Simulation summary

compound & system & method & remark & Co 2p3/2 BE shift from the substrate signal [eV] \\
\hline
Co(0001) surface with a monolayer of hydrogen adsorbed at fcc hollow sites & surface Co atom (bonded to 3 H and 9 Co; level with the surface's top heavy atom; one of 16 alike) & PBEsol ΔSCF on r2SCAN+rVV10 geometries & about the mean of a spin-split line & -0.06 \\
clean Si-Co-Si trilayer-terminated CoSi₂(111) & surface Co atom (bonded to 7 Si, and to Cl of the adsorbate; 0.5 Å below the adsorbate-free surface's top heavy atom) beside reacted BCl3 (split into BCl2 (on Co and Si) and Cl (on Co and Si)), surface concentration Γ = 0.91 nm⁻² & PBEsol ΔSCF on r2SCAN+rVV10 geometries & its lab check passed, but had no case like this; other products may be lower & -0.29 \\